Simulation summary

| Compound | Symmetry | Case | Functional | Remark | Result |
|---|---|---|---|---|---|
| trigonal AlGaIn2N4 | No. 156 | P3m1 order with 20% unlike pairs | PBE | - | mass density 5.842 g/cm³; average nearest-neighbor distance 2.010 angstrom; lattice constant a 3.370 angstrom; lattice constant c 22.10 angstrom |
| TaW2Mo2 | Cm | - | PBEsol | - | lattice constant a 10.02 angstrom; unit-cell parameter b 3.165 angstrom; lattice constant c 7.084 angstrom; mass density 15.48 g/cm³; average nearest-neighbor distance 2.729 angstrom; lattice angle β of the conventional cell 135.0 deg |
| cubic MgCa2Li | No. 225 | -0.5% biaxial strain in the (001) plane | PBEsol | - | calculated band-gap energy 0.00 eV |
| hexagonal HfSiC2 | No. 186 | - | PBE | doubtful: it includes the strain energy of another functional's geometry | E_f -0.05 eV/atom |
| trigonal WTaS2Se2 | No. 156 | -0.75% biaxial strain in the (0001) plane | rVV10 | - | strain energy 1.659 meV atom⁻¹; ⟨σ∥⟩ (tension positive) -1.711 GPa |
| tetragonal SnZrCa2O6 | No. 123 | - | LDA | - | E_f -3.01 eV/atom |
| Cu5Ni | P-6m2 | - | PBE | - | E_f 0.01 eV/atom |
| orthorhombic VInO4 | No. 65 | - | PBE | - | calculated band-gap energy 0.61 eV |
| Re2Mo2S5Se3 | - | sheet | PBE | - | average nearest-neighbor distance 2.424 angstrom; thickness between the outermost atoms 3.552 angstrom; lattice constant a 3.181 angstrom; unit-cell parameter b 11.36 angstrom; average Re-site bond length (6 nearest neighbors) 2.456 angstrom |
| LaVO3 | Imma | on the lattice of YVO3 | PBE | - | magnetic moment 0.39 μB per atom |
| pyrite-type FeTe2 | - | - | PBEsol | doubtful | DOS near EF (about ±0.4 eV) 0.319 states/eV per atom |
| monoclinic Ta3LaO9 | No. 12 | - | rev-vdW-DF2 | doubtful | me* 0.47 m_e |
| tetragonal SnSi2 | No. 139 | - | LDA | doubtful: it includes the strain energy of another functional's geometry | energy difference ΔE with respect to the I-4m2 phase 195.2 meV atom⁻¹ |
| SnCdS3 | - | 2D form, +1.5% biaxial strain in its plane | LDA | - | DOS near EF (about ±0.2 eV) 0.321 states/eV per atom |
| MgB2ZrO6 | R-3 | -0.75% biaxial strain in the (0001) plane | PBE | doubtful | me* 2.94 m_e |
| ScAlIn2O6 | R3 | - | r2SCAN | - | lattice constant a 5.280 angstrom; lattice constant c 14.01 angstrom; mass density 5.853 g/cm³; average nearest-neighbor distance 1.985 angstrom; shortest Sc nearest-neighbour distance 2.050 angstrom; d_max from Sc to its first coordination shell 2.209 angstrom |